* C3 Ta4 (C2/m, no. 12): DFT (r2SCAN) density 14.61 g/cm³, energy above competing phases 22 meV/atom, cohesive energy 8.46 eV/atom, states at Fermi level 0.35 per eV per atom
* WSeS (P-6), (0001) surface: r²SCAN+rVV10 surface energy 0.2 J/m2
* Al3 O6 Sr1 Tl1 (P-43m, no. 215): DFT (r2SCAN) calculated least direct gap 3.49 eV
* Al2 B7 Be1 Tb2 (Amm2, no. 38): DFT (r2SCAN) formation energy -0.5 eV/atom
* Ag1 Al1 Be2 Te4 (I-42m, no. 121): hybrid DFT (HSE06) net magnetic moment 0.0 μB/atom
* Al1 As3 In2 (I-4m2, no. 119): r²SCAN, on the structure from HSEsol, of the electrons alone, at long wavelengths refractive index in r2SCAN 3.218, birefringence in r2SCAN 0.020
* Hf1 S4 Se2 Zr1 (Pm, no. 6): r²SCAN+rVV10 volume 22 Å³/atom
* Ag2Al7 (P-31m), (0001) surface: DFT (r2SCAN) surface energy 0.8 J/m2
* As3 I5 In2 Zn4 (Cmm2, no. 35): HSE06 with spin-orbit coupling where it matters, averaged at 300 K mean hole mass in HSE06 0.70 mₑ
* Ag1 Dy1 Se2 (I41md, no. 109): r²SCAN+rVV10 (remark: 4f moments left out) net magnetic moment 0.0 μB/atom
* Zr3Mo3GeC5 (R3m): DFT-PBEsol shear modulus 155 GPa, Young's modulus 386 GPa
* Ba4 Br1 I3 K8 S1 Se11 Y4 (P21/m, no. 11): DFT (r2SCAN) density 3.96 g/cm³, energy above competing phases 70 meV/atom, cohesive energy 4.11 eV/atom
* Na2 S7 (Pbcn, no. 60): hybrid DFT (HSE06) formation energy -0.4 eV/atom
* PdCd (P4/mmm): phonons alone in PBEsol, at 300 K mean free path of electrons at 300 K 39.1 nm
* Cs2 N4 O3 (P-421m, no. 113): hybrid DFT (HSE06) calculated least direct gap 3.86 eV, calculated band gap with spin-orbit coupling 3.74 eV
* Au1 Cu1 Hg1 (F-43m, no. 216): r²SCAN+rVV10 shear modulus 11 GPa, Young's modulus 32 GPa